DFT results

We ran finite-field PBEsol on those unreacted O-H bonds that were held in place (4 per cell) around the step O-H* + SiMe2(NMe2)2 → O-SiMe(NMe2)2* + CH4 on alpha-cristobalite SiO<sub>2</sub> (101) surface carrying 4.9 × 10¹⁴ single silanols/cm² (lateral cell size 1.6 nm²) (remark: not checked against measurements; each bond is taken as a local mode) and found that its total IR absorption intensity of these bonds' stretches in the step's initial state (E-field along the surface normal) is 24 km/mol.